DFT results

monoclinic Al4SSe5 [Cm, no. 8]; r²SCAN+D3(BJ); average distance from S to its 3 nearest neighbors 2.448 Å; average distance from Se to its 3 nearest neighbors 2.467 Å
monoclinic HfS2SeTaTe [Pm, no. 6]; r²SCAN+rVV10; average distance from S to its 3 nearest neighbors 2.502 Å
triclinic S2Sn6Te7 [P1, no. 1]; r²SCAN+rVV10; average distance from S to its 3 nearest neighbors 2.728 Å
Bi5SbS9 [Cm]; r²SCAN+D3(BJ); average distance from S to its 3 nearest neighbors 2.788 Å
monoclinic Mo4S3Te5 [Cm, no. 8]; r²SCAN+rVV10; average distance from S to its 3 nearest neighbors 2.433 Å
monoclinic SSe5W3 [Cm, no. 8]; r²SCAN+D3(BJ); average distance from S to its 3 nearest neighbors 2.404 Å; average distance from Se to its 3 nearest neighbors 2.531 Å
monoclinic Cu2S3Zr [C2/m, no. 12]; r2SCAN; average distance from S to its 3 nearest neighbors 2.387 Å
monoclinic Ir3S2Te4 [C2/m, no. 12]; r2SCAN; average distance from S to its 3 nearest neighbors 2.453 Å
monoclinic InRbSSe [P2/m, no. 10]; HSE06; average distance from S to its 3 nearest neighbors 2.706 Å; average distance from Se to its 3 nearest neighbors 2.755 Å
monoclinic BaCu2InS3Se [Cm, no. 8]; r2SCAN; average distance from S to its 3 nearest neighbors 2.432 Å; average distance from Se to its 3 nearest neighbors 2.541 Å
Sn4Se3STe4 [Cm]; r²SCAN+rVV10; average distance from S to its 3 nearest neighbors 2.615 Å; average distance from Se to its 3 nearest neighbors 2.729 Å
monoclinic PdPtS2Se2 [C2/m, no. 12]; r²SCAN+D3(BJ); average distance from S to its 3 nearest neighbors 2.387 Å; average distance from Se to its 3 nearest neighbors 2.502 Å